First-principles data

We ran DFT (r2SCAN) on cubic MoTaBa2O6 in Fm-3m, #225 and found that its elastic shear modulus is 101 GPa and its Young's modulus is 253 GPa.
We ran r2SCAN+rVV10 on NaLi2Al3Sb2Te2Br2 in Pmc21 and found that its density is 3.67 g cm⁻³, its signed distance to the hull of all other phases (positive above) is 32 meV/atom and its E_coh per atom is 3.34 eV atom⁻¹.
When rhombohedral W3Lu2O12 in R-3c, #167 is calculated with DFT (r2SCAN), the elastic shear modulus is 18 GPa and the Young's modulus is 48 GPa.
We ran r2SCAN+rVV10 on the (10-12) surface of RaNbO3 in P63/mmc and found that its work function φ is 2.3 eV.
We ran DFT (r2SCAN) on monoclinic Hf3TeO8 in P21/c, #14 and found that its calculated E_gap is 3.4 eV.
We ran DFT (r2SCAN) on NH4Cd2ClF4 in Pnma and found that its bulk modulus is 47 GPa.
When trigonal GaNi2Ge2 in P-3m1, #164 is calculated with DFT (r2SCAN), the V/N is 14 Å³ per atom.
When the (0001) surface of Ni2GaSb2 in P-3m1 (no spin) is calculated with DFT (r2SCAN), the work function φ is 4.6 eV.
We ran DFT (r2SCAN) on a (02-21) slab of rhombohedral Bi2C3N6 in R-3c, #167 (remark: perhaps lowered by a distortion) and found that its specific surface energy is 0.3 J m-2.
When chalcopyrite-ordered In0.5Ga0.5As is calculated with DFT (r2SCAN), the V/N is 25 Å³ per atom.
We ran DFT (r2SCAN) on the neutral V_{N} defect in monoclinic Si9O4N6 in P21, #4 and found that its ΔM_tot per vacancy is 1 μB.
We ran DFT (r2SCAN) on a (10-2) slab of monoclinic CoFeSi2 in P21, #4 and found that its work function φ is 4.7 eV.
We ran r2SCAN+rVV10 on a (001) slab of tetragonal GaLiSe2 in P41212, #92 and found that its specific surface energy is 0.5 J m-2.
When orthorhombic Ni11Zr36N12I in Pmm2, #25 is calculated with DFT (r2SCAN), the bulk modulus is 161 GPa.
We ran hybrid DFT (HSE06) on rhombohedral IrBi6O12 in R-3, #148 and found that its calculated minimum direct band gap is 1.57 eV.
We ran DFT (r2SCAN) on monoclinic Be16Mg7N15 in C2/m, #12 and found that its V/N is 8 Å³ per atom.